Calculated properties

In3N4Ti (#6)
functional: GFN1-xTB (tight binding)
K0: 88 GPa

O7Sc2Ti2 (#12)
functional: rigid-ion Morse (force field)
mean atomic volume: 13.2 Å³ per atom